Simulation summary

PET-OMAD-S (machine-learned potential) predicts that lutetium orthotantalate (space group I4<sub>1</sub>/amd) (remark: without LO-TO splitting) has a highest phonon wavenumber at q = 0 (without LO–TO splitting) of 890 cm-1.